DFT results

formula & space group & system & method & remark & result \\
\hline
Rh$_{8}$Cu & I4/mmm & - & r2SCAN & - & DOS within ~0.2 eV of E$_{F}$ 1.634 states/eV per atom \\
Ir$_{4}$Co & - & film, in (0001) orientation,, about 11 Å thick ({111} on the underlying cubic axes), with Ru for the outermost Ir & MS1 & - & DOS within ~0.2 eV of E$_{F}$ 1.072 states/eV per atom; spin polarization P close to the Fermi level -2.29 %; maximum local spin moment 1.751 Bohr magnetons \\
AuAg$_{2}$In (100) surface & I4/mmm & 4.1 Å film & r2SCAN & - & surface energy per unit area 0.84 J/m^2 \\
SbAsO$_{3}$ & P2$_{1}$/c & - & MACE-MPA-0+D3(BJ) (machine-learned potential) & - & E$_{form}$ -1.46 eV per atom \\
InGaSSe$_{2}$ & R3m & - & vdW-DF2 & - & G$_{H}$ 12.87 GPa; Young's modulus E in the Hill approximation 33.36 GPa; elastic tensor component C$_{11}$ 71.58 GPa; elastic tensor component C$_{12}$ 24.78 GPa; elastic tensor component C$_{13}$ 9.92 GPa; elastic tensor component C$_{33}$ 34.51 GPa \\
TiIrRhGa & I$\bar{4}$m2 & point defect Rh$_{\mathrm{Ti}}^{0}$, 32-atom cell & r2SCAN & - & DOS within ~0.4 eV of E$_{F}$ 0.313 states/eV per atom \\
Sc2Mn3Zn3Cd & Cm & - & SevenNet-0 (machine-learned potential) & doubtful: the cell and its end members may not have kept one structure & enthalpy of mixing ΔH$_{mix}$ from the Fmmm end members Sc$_{2}$Mn$_{3}$Zn$_{4}$ and Sc$_{2}$Mn$_{3}$Cd$_{4}$ 9.296 meV atom⁻¹ \\
RbK2H2F & I4/mmm & (100) facet, 7.9 Å film & r2SCAN & - & surface energy per unit area 0.34 J/m^2 \\
Cu$_{4}$TiSiSe$_{2}$Te$_{4}$ & Cm & - & PBEsol & - & DOS within ~0.4 eV of E$_{F}$ 0.437 states/eV per atom \\
Cs$_{6}$BiSbTe$_{6}$ & R3m & - & PBEsol & - & atomic volume 45.8 Å³ per atom \\
Pt$_{2}$SnSb$_{3}$ & Pm & - & PET-MAD-S 1.6 (machine-learned potential) & - & G$_{H}$ 42.72 GPa; Young's modulus E in the Hill approximation 110.9 GPa; VRH Poisson's ratio 0.298 \\
Ba2BiTaO6 & R-3 & Y substituting for Ba, 1 in 6 & r2SCAN & - & substitutional energy 0.46 eV \\
Hf$_{4}$O & Pm$\bar{3}$m & - & HSE06 & - & DOS within ~0.4 eV of E$_{F}$ 0.510 states/eV per atom \\
Sb$_{4}$Se$_{3}$Te$_{3}$ (100) surface & Immm & 8.5 Å film & HSE06 & doubtful & vacuum work function 4.68 eV \\
PuOsB$_{4}$ (010) surface & Cmmm & 4.7 Å film & PBEsol & not the ground state & DOS within ~0.2 eV of E$_{F}$ 1.381 states/eV per atom; spin polarization P close to the Fermi level 73.24 %; maximum local spin moment 4.314 Bohr magnetons \\
In$_{5}$P$_{2}$As$_{2}$Sb & Cm & - & PBE0 & - & calculated maximum gap around the Fermi energy 1.009 eV; calculated gap between the highest occupied and lowest unoccupied levels 1.009 eV \\